rock-salt RbI (Fm-3m, No. 225) / r2SCAN+rVV10 / mass density: 3.62 g/cc / decomposition energy ΔEd (compound minus competing phases): -283 meV per atom / cohesive energy Ec: 2.85 eV/atom; vs expt.: density = 3.569 g/cm³ (cubic, single crystal, 260 K), cohesive energy = 2.7 eV per atom
YAgSn (P6_3mc, No. 186) / r²SCAN / mass density: 7.34 g/cc / decomposition energy ΔEd (compound minus competing phases): -80 meV per atom / cohesive energy Ec: 4.08 eV/atom / DOS(EF): 0.12 per eV per atom
ordered K1.5Na0.5RuO4 (C2/c, No. 15) / r²SCAN / mass density: 3.38 g/cc / decomposition energy ΔEd (compound minus competing phases): 21 meV per atom / cohesive energy Ec: 4.26 eV/atom
PdAu2Ga3 (P-3m1) / r²SCAN / mass density: 11.84 g/cc / decomposition energy ΔEd (compound minus competing phases): 181 meV per atom / cohesive energy Ec: 3.43 eV/atom / DOS(EF): 0.36 per eV per atom
Ti2NbBi (P4/mmm) / r²SCAN / mass density: 8.72 g/cc / decomposition energy ΔEd (compound minus competing phases): 19 meV per atom / cohesive energy Ec: 4.69 eV/atom / DOS(EF): 0.74 per eV per atom
NaGaO2 (Pna2_1, No. 33) / r²SCAN / mass density: 3.95 g/cc / decomposition energy ΔEd (compound minus competing phases): -115 meV per atom / cohesive energy Ec: 4.44 eV/atom; vs expt.: density = 3.91 g/cm³ (β-NaFeO2 type)
Th3AsN3 (R-3, No. 148) / r²SCAN / mass density: 8.86 g/cc / decomposition energy ΔEd (compound minus competing phases): 3 meV per atom / cohesive energy Ec: 6.83 eV/atom
Ba3Cr2MoO9 (P63/mmc) / r²SCAN / mass density: 6.41 g/cc / decomposition energy ΔEd (compound minus competing phases): -50 meV per atom / cohesive energy Ec: 5.74 eV/atom
Ba3Nb4O12 (Im-3m, No. 229) / r²SCAN / mass density: 6.09 g/cc / decomposition energy ΔEd (compound minus competing phases): 11 meV per atom / cohesive energy Ec: 6.58 eV/atom / DOS(EF): 0.20 per eV per atom
Tm3Sb (P42/n) / GGA-PBEsol / mass density: 9.62 g/cc / decomposition energy ΔEd (compound minus competing phases): 32 meV per atom / DOS(EF): 1.19 per eV per atom
breithauptite (NiSb) (P63/mmc) / revTPSS / mass density: 8.77 g/cc / DOS(EF): 0.53 per eV per atom; vs expt.: density = 8.75 g/cm³ (300 K)
MoCoB2 (Pnma, No. 62) / r²SCAN / mass density: 8.11 g/cc / decomposition energy ΔEd (compound minus competing phases): 52 meV per atom / cohesive energy Ec: 6.04 eV/atom / DOS(EF): 0.47 per eV per atom
Fe7Al12 (P-1) / r²SCAN / mass density: 4.61 g/cc / decomposition energy ΔEd (compound minus competing phases): 23 meV per atom / cohesive energy Ec: 4.22 eV/atom / DOS(EF): 0.38 per eV per atom
Re3Co (P6_3/mmc, No. 194) / r²SCAN / mass density: 18.93 g/cc / decomposition energy ΔEd (compound minus competing phases): -9 meV per atom / cohesive energy Ec: 6.85 eV/atom / DOS(EF): 0.68 per eV per atom
Sr2PdAl2 (C2/c, No. 15) / r²SCAN / mass density: 4.11 g/cc / decomposition energy ΔEd (compound minus competing phases): 37 meV per atom / cohesive energy Ec: 3.47 eV/atom / DOS(EF): 0.48 per eV per atom
ThB2C (P6/mmm), no spin / r²SCAN / mass density: 8.81 g/cc / cohesive energy Ec: 7.00 eV/atom / DOS(EF): 0.211 per eV per atom
Mg3Ga3Al (Imm2, No. 44) / r²SCAN / mass density: 3.94 g/cc / decomposition energy ΔEd (compound minus competing phases): 63 meV per atom / cohesive energy Ec: 2.55 eV/atom / DOS(EF): 0.32 per eV per atom
Er2NCl2 (P-3m1) / rev-vdW-DF2 / mass density: 7.08 g/cc / decomposition energy ΔEd (compound minus competing phases): -61 meV per atom / DOS(EF): 0.23 per eV per atom
ordered HoGe0.25Si0.75 (Pmm2, No. 25) / r²SCAN / mass density: 7.92 g/cc / decomposition energy ΔEd (compound minus competing phases): 6 meV per atom / DOS(EF): 0.44 per eV per atom
ordered Ga0.25Al0.75 (Pm-3m, No. 221) / r2SCAN+rVV10 / mass density: 3.90 g/cc / decomposition energy ΔEd (compound minus competing phases): 52 meV per atom / cohesive energy Ec: 3.51 eV/atom / DOS(EF): 0.42 per eV per atom
MgAlCrO4 spinel (Imma, No. 74) / r²SCAN / mass density: 4.01 g/cc / decomposition energy ΔEd (compound minus competing phases): 3 meV per atom / cohesive energy Ec: 5.82 eV/atom
ordered Mg0.6Hg0.4Se (Imm2, No. 44) / r²SCAN / mass density: 5.26 g/cc / decomposition energy ΔEd (compound minus competing phases): 16 meV per atom / cohesive energy Ec: 2.84 eV/atom
Li7Nb8O24 (P1, No. 1) / r²SCAN / mass density: 4.59 g/cc / decomposition energy ΔEd (compound minus competing phases): 41 meV per atom / cohesive energy Ec: 6.08 eV/atom
In3PTe3 (R3m, No. 160), spin polarization neglected / r²SCAN / mass density: 5.35 g/cc / cohesive energy Ec: 2.88 eV/atom
Ca2LaN (I4/mmm, No. 139) / r²SCAN / mass density: 3.48 g/cc / decomposition energy ΔEd (compound minus competing phases): 130 meV per atom / cohesive energy Ec: 3.86 eV/atom / DOS(EF): 0.77 per eV per atom
Li2ZnMnF6 (R3, No. 146) / r²SCAN / mass density: 3.90 g/cc / decomposition energy ΔEd (compound minus competing phases): 14 meV per atom / cohesive energy Ec: 4.21 eV/atom
Sc2C (P-3m1, No. 164) / r²SCAN / mass density: 3.12 g/cc / decomposition energy ΔEd (compound minus competing phases): 27 meV per atom / DOS(EF): 0.44 per eV per atom
B-Ta2O5, spin polarization neglected / r²SCAN / mass density: 8.75 g/cc / cohesive energy Ec: 7.39 eV/atom; vs expt.: Ta2O5 (orthorhombic): density = 8.27 g/cm³; Ta2O5 (phase not stated): cohesive energy = 7.16 eV per atom (atomization enthalpy at 298 K, from measured heats, thermochemical cycle)
Ti3Ge (I-4, No. 82) / r²SCAN / mass density: 5.36 g/cc / decomposition energy ΔEd (compound minus competing phases): 16 meV per atom / cohesive energy Ec: 4.97 eV/atom / DOS(EF): 0.82 per eV per atom
BaAu4Al4 (I4/m) / r²SCAN / mass density: 9.05 g/cc / decomposition energy ΔEd (compound minus competing phases): -1 meV per atom / cohesive energy Ec: 3.97 eV/atom / DOS(EF): 0.18 per eV per atom
ordered Ba0.25Sr0.75ZrO3 (Pm, No. 6) / r²SCAN / mass density: 5.62 g/cc / decomposition energy ΔEd (compound minus competing phases): 9 meV per atom / cohesive energy Ec: 6.80 eV/atom
Nb3P (P4_2/n, No. 86) / r²SCAN / mass density: 7.82 g/cc / decomposition energy ΔEd (compound minus competing phases): -30 meV per atom / cohesive energy Ec: 6.40 eV/atom / DOS(EF): 0.63 per eV per atom; vs expt.: density = 7.875 g/cm³ (X-ray)